DFT results

Task: estimate the r²SCAN+rVV10 result for tetragonal Nb2Ni2GeSi (space group P4mm).
Answer: calculated E_gap 0.00 eV